titanium(III) nitride (TiN), at the lattice parameters of HfN by LDA (VWN) → density of states N(E) averaged over approximately EF ± 0.2 eV 0.542 states/eV per atom, Fermi-surface average of vF 5.808 10⁵ m/s
strontium zirconium iron oxide Sr2ZrFeO6 [Fm-3m, cubic] by AM05 → net magnetization 0.2 μB per atom
Tm2Fe12Co5 intermetallic [R-3m, rhombohedral] by DFT (PBE) → lattice constant a 8.374 Å, cell length c 12.36 Å
24R-carborundum, ε_biax = +0.8% in the (10-10) plane by PET-MAD-S 1.6 (machine-learned potential) → E_strained − E_unstrained 1.953 meV atom⁻¹, average in-plane stress (tensile positive) 3.841 GPa